DFT results

Crystal  Symmetry  System  Theory  Volume [Å³/atom]
NbWSSe₃  P3m1  (0001) in-plane biaxial strain of +1%  PBE+D3(BJ)  20.1